* trigonal PbSn₂S₆ (P-31m, no. 162), (10-11) facet: r2SCAN+rVV10 surface energy σ 0.3 J/m^2
* Au2ZrAl (Fm-3m), (110) surface: DFT (r2SCAN) surface energy σ 1.4 J/m^2
* Hg5In2Te8 (I-4m2), (001) surface: DFT-PBE surface energy σ 0.1 J/m^2
* tetragonal Cs₂PdBr₄F₂ (I4/mmm, no. 139), (101) facet: r2SCAN+rVV10 surface energy σ 0.1 J/m^2